First-principles data

I4/mcm CuAl2(110) on I-42d SiO2(101) by r²SCAN+rVV10 with HSE06 band edges (remark: this method failed a lab check: a barrier's change between two metals on one substrate) -> electron Schottky barrier 2.50 eV, hole Schottky barrier 5.32 eV
film of HfC on diamond (111) by r²SCAN with HSE06 band edges (remark: this method failed its lab check) -> electron Schottky barrier 4.24 eV, hole Schottky barrier 1.06 eV
film of RhSn on Ge (111) by r²SCAN with HSE06 band edges (remark: this method failed its lab check) -> electron Schottky barrier 0.65 eV, hole Schottky barrier 0.01 eV
amorphous B0.7Hf0.3O1.65 on 4H-SiC by r²SCAN with hybrid band edges (remark: a learned potential made the glass; this method failed a lab check: barrier for electrons) -> conduction-edge offset (B0.7Hf0.3O1.65 minus 4H-SiC) 2.555 eV
film of Ta2B on AlGaN2 (000-1) by r²SCAN with HSE06 band edges (remark: this method failed its lab check) -> electron Schottky barrier 0.88 eV, hole Schottky barrier 3.30 eV
In on AlGaN2(0001) by r²SCAN with HSE06 band edges (remark: this method failed its lab check) -> electron Schottky barrier 1.53 eV, hole Schottky barrier 2.66 eV
film of LaSi2 on InGaP2 (001) by r²SCAN with HSE06 band edges (remark: this method failed a lab check: a barrier's change between two contacts on one III–V crystal; this method failed a lab check: a barrier's change between two nitrides or other such compounds on Si or Ge) -> electron Schottky barrier 0.76 eV, hole Schottky barrier 0.97 eV
MnAl (001)/BaAgP (10-10) contact by r²SCAN+rVV10 with HSE06 band edges (remark: this method failed a lab check: a barrier's change between two metals on one substrate) -> electron Schottky barrier 0.38 eV, hole Schottky barrier 0.36 eV
film of La2Ni3 on CdZnTe2 (001) by r²SCAN with HSE06 band edges (remark: this method failed its lab check) -> electron Schottky barrier -0.14 eV, hole Schottky barrier 1.62 eV
film of TiC on GaN (000-1) by r²SCAN with HSE06 band edges (remark: this method failed its lab check) -> electron Schottky barrier 0.56 eV, hole Schottky barrier 2.60 eV
TiGa3 on 4H-SiC(0001) by r²SCAN with HSE06 band edges (remark: this method failed its lab check) -> electron Schottky barrier 1.47 eV, hole Schottky barrier 1.67 eV
a-Y0.9Al0.1O1.5/GaN by r²SCAN with hybrid band edges (remark: a learned potential made the glass; this method failed a lab check: barrier for electrons) -> conduction-edge offset (Y0.9Al0.1O1.5 minus GaN) 1.519 eV
DyH2 (111)/cubic GeTe (111) contact by r²SCAN+rVV10 with HSE06 band edges (remark: this method failed a lab check: a barrier's change between two metals on one substrate; 4f levels left out) -> electron Schottky barrier -0.02 eV, hole Schottky barrier 0.30 eV
Ru (0001)/brookite-structured TiO2 (110) stack by r²SCAN+rVV10 with HSE06 band edges -> electron Schottky barrier 0.56 eV; vs measured: Ru on TiO2: Schottky barrier for electrons 0.6 eV (in air, 400 A thick Ru film; falls to zero in hydrogen)
Al (110)/Ca3AsN (100) contact by r²SCAN+rVV10 with HSE06 band edges (remark: this method failed a lab check: a barrier's change between two metals on one substrate) -> electron Schottky barrier 0.66 eV, hole Schottky barrier 0.97 eV
PtTe (0001)/SrO2 (001) contact by r²SCAN+rVV10 with HSE06 band edges (remark: this method failed a lab check: a barrier's change between two metals on one substrate) -> electron Schottky barrier 3.85 eV, hole Schottky barrier 0.86 eV